Within r2SCAN, Rb2Ba2UO6 (space group C2/m) is found to have a density-of-states mass of conduction electrons of 29 m0, a 300 K effective density of conduction-band states N_C of 4e+21 cm⁻³, a CB1–CB2 separation of 0.69 eV, a hole mass of 3.4 m0, a m_dh* of 4.1 m0 and a valence band effective density of states N_v at 300 K of 2.1e+20 cm⁻³.

Within r2SCAN, RhIr2Te6 (space group C2/m) is found to have a compression modulus of 90 GPa.